{"formula": "h-thulium manganite", "xc": "r2SCAN meta-GGA", "remark": "4f moments left out", "net magnetization per magnetic atom after relaxation of the spin directions [μB]": 0.00, "magnetisation with non-collinear order allowed [T]": 0.00}